{"formula": "Ti substituting for Ru at the Σ3 (112)[1-10] symmetric tilt grain boundary in CsCl-type RuAl", "case": "substituting on the most compressed Ru site, one solute atom per 0.87 nm²", "xc": "DFT-r2SCAN", "remark": "not checked against measurements; the host has moments that may be an artifact", "segregation energy from substitutional solution in the RuAl bulk (negative when the solute is bound) [eV]": 0.05}